{"compound": "Sn5SiGe6", "space_group": "No. 157", "method": "DFT (r2SCAN)", "length of lattice vector a [Å]": 7.360, "c-axis lattice parameter [Å]": 7.001}
{"compound": "SiS2", "system": "Cl substituting for S in a sheet, 1 in 24", "method": "PBE+D4", "remark": "doubtful: it includes the strain energy of another functional's geometry", "substitution energy E_sub [eV]": 1.34}
{"compound": "eta-Sn4Au(001) slab", "space_group": "No. 68", "system": "9.7 Å film", "method": "DFT-PBEsol", "average nearest-neighbor distance ⟨d_NN⟩ [Å]": 2.779, "geometric slab thickness excluding atomic radii [Å]": 8.667, "minimum nearest-neighbour distance [Å]": 2.731}
{"compound": "Ga2TeSe", "space_group": "P-6m2", "method": "PBE+D3(BJ)", "incompressibility [GPa]": 29}
{"compound": "diamond-cubic Ge(111) slab", "space_group": "No. 227", "system": "16.6 Å film, hydrogen-capped", "method": "DFT-PBE", "electron affinity (EA) [eV]": 4.24}
{"compound": "Sn3Si5Ge4", "space_group": "No. 157", "method": "GFN1-xTB (tight binding)", "incompressibility [GPa]": 68}
{"compound": "VMoSe4", "space_group": "No. 187", "system": "bismuth-on-molybdenum substitution (Bi(Mo)), 1 in 4", "method": "PET-OMat-S (machine-learned potential)", "remark": "doubtful: it includes the strain energy of another functional's geometry", "substitution energy E_sub [eV]": 4.68}
{"compound": "WSiC2", "space_group": "No. 156", "system": "gallium-on-silicon substitution (Ga(Si)) (site 2 of 3), 1 in 12", "method": "r2SCAN+D3(BJ)-ATM", "density of states within about 0.4 eV of the Fermi energy [states/eV per atom]": 0.317}
{"compound": "Sn4S4SeTe3", "space_group": "No. 160", "system": "neutral sulfur monovacancy (V(S)) (site 1 of 2), 24-atom cell", "method": "DFT-PBEsol", "mean outward displacement of first-shell atoms from the defect site [Å]": 0.310, "maximum atomic displacement in the host lattice [Å]": 0.328}
{"compound": "Ti2HfN3", "space_group": "No. 164", "method": "DFT (r2SCAN)", "length of lattice vector a [Å]": 3.083, "c-axis lattice parameter [Å]": 7.469}
{"compound": "SiGe5N8", "space_group": "I-4", "method": "PET-OMat-S (machine-learned potential)", "G_Hill [GPa]": 107.8, "VRH Young's modulus [GPa]": 272.7, "largest normal-mode wavenumber at the simulation cell's Brillouin-zone center [cm⁻¹]": 841.7, "E_mix (ref. Ge3N4 and Si3N4, both I-43d) [meV/atom]": 3.270}
{"compound": "baddeleyite-type TaNO(001) slab", "system": "7.7 Å film", "method": "DFT-PBE", "surface energy per unit area [J/m^2]": 1.57}
{"compound": "GaFe3", "system": "film with its surfaces parallel to the (111) planes, about 8 Å thick, with Ni for the outermost Fe", "method": "r2SCAN+rVV10", "WF [eV]": 4.81}
{"compound": "GaInSeTe", "space_group": "No. 187", "system": "silicon-on-gallium substitution (Si(Ga)), under -0.5% of biaxial strain in the (0001) plane (on the ordered crystal's own axes), 1 in 8", "method": "PBE+D3(BJ)", "length of lattice vector a [Å]": 4.024, "c-axis lattice parameter [Å]": 16.69, "mean distance between the dopant and its 4 nearest neighbours [Å]": 2.414, "lattice volume change on a per-atom basis [%]": -0.309}
{"compound": "FeTeS", "space_group": "Pmn21", "system": "(010) surface, 9.6 Å film", "method": "MACE-MPA-0 (machine-learned potential)", "surface energy per unit area [J/m^2]": 0.74}
{"compound": "In3Ag3Mg2", "space_group": "No. 187", "system": "neutral silver self-interstitial (Ag(i)), 24-atom cell, from the pure elements", "method": "DFT-PBE", "E_f [eV]": 1.02}
{"compound": "ZnMgSi2O6", "space_group": "No. 146", "system": "vanadium-on-silicon substitution (site 1 of 2), 25% V", "method": "DFT-PBE", "calculated largest energy gap near the Fermi level [eV]": 1.884, "calculated HOMO-LUMO gap [eV]": 0.218}
{"compound": "B2 GaNi", "space_group": "No. 221", "system": "neutral gallium monovacancy (V(Ga)), 32-atom cell", "method": "BLYP", "density of states within about 0.4 eV of the Fermi energy [states/eV per atom]": 0.506}
{"compound": "ordered GaSe0.625S0.375", "space_group": "No. 8", "system": "neutral selenium monovacancy (V(Se)) (site 2 of 5), 32-atom cell, from the pure elements", "method": "DFT (LDA)", "remark": "doubtful: it includes the strain energy of another functional's geometry", "E_f [eV]": 2.93}
{"compound": "ScGe2SbS5", "space_group": "No. 156", "method": "rev-vdW-DF2", "formation enthalpy [eV atom⁻¹]": -0.81}
{"compound": "chalcopyrite BeSiAs2", "space_group": "I-42d", "method": "DFT (r2SCAN)", "calculated band gap [eV]": 1.33}
{"compound": "Al2RuN3(010) slab", "space_group": "No. 59", "system": "6.2 Å film", "method": "DFT-PBE", "density of states within about 0.2 eV of the Fermi energy [states/eV per atom]": 0.571}
{"compound": "nevskite (BiSe)", "system": "neutral bismuth monovacancy (V(Bi)) (site 3 of 3), 36-atom cell, Bi-rich", "method": "SevenNet-l3i5+D3(BJ) (machine-learned potential)", "E_f [eV]": 1.55}
{"compound": "TiSn2SiO8", "space_group": "No. 6", "method": "DFT-PBE", "remark": "doubtful: the cell and its end members may not have kept one structure", "E_mix (ref. SnSiO4 and SnTiO4, both Pmn21) [meV/atom]": 5.652}